Computed values

formula	system	method	remark	result
2×1-reconstructed Si(001) with all other surface sites terminated by H	reaction AlCl3(g) → AlCl2* + Cl* (dissociative adsorption) at the two atoms of one dimer (bare Si and bare Si), simulation cell of area 2.36 nm²	HSE06-D3(BJ)//r2SCAN+rVV10 with a ωB97M-V cluster correction	r2SCAN+rVV10 missed its lab check on barriers; the saddle may be that of another motion	forward barrier from the adsorbed state 0.17 eV; E_TS relative to the separated reactants -2.22 eV; reverse barrier height 0.02 eV
H-covered silicon (001) surface with 2×1 periodicity, apart from the reaction site, containing one Ge atom in the nearest like top-layer site not bonded to the reaction site	reaction SiH2Cl2(g) → SiH2Cl* + Cl* (dissociative adsorption) at the two atoms of one dimer (bare Si and bare Si), surface supercell of 2.36 nm²	r2SCAN+rVV10	this method missed its lab check on barriers	E_a (relative to the adsorbed state) 0.05 eV; transition state energy with respect to the isolated reactants -0.34 eV; reverse reaction barrier 1.99 eV; energetic span of the reaction path (largest rise from any state to a later one) 0.05 eV
clean (10-10) facet of GaN	etch step (*N)2(*NH)GaCl → the surface without it + GaCl(g) (GaCl leaving; once the site has reacted with 1 HCl), in-plane cell area of 0.99 nm²	rev-vdW-DF2//r2SCAN+rVV10	not checked against measurements; a higher saddle may lie on the way; a spin crossing wasn't calculated; it's only for a move to another site; the saddle covers only part of the step; the saddle may be that of another motion	activation barrier 3.30 eV; reverse barrier height measured from the adsorbed product state 0.10 eV; max(E_later − E_earlier) over all pairs of states on the reaction pathway, desorption included 5.93 eV
β-Si3N4(0001) bearing 6.0 NH2 groups and 6.0 NH groups per nm²	reaction N-H* + N-SiH2(NHtBu)* → (N)2SiH2* + tBuNH2 (later ligand exchange; following N-H* + SiH2(NHtBu)2 → N-SiH2(NHtBu)* + tBuNH2; the grafted Si is bonded to one NH of the surface), surface supercell of 1.50 nm²	ωB97M-V//r2SCAN+rVV10	r2SCAN+rVV10 missed its lab check on barriers	reaction barrier 2.08 eV; activation energy of the reverse reaction starting from the adsorbed products 1.78 eV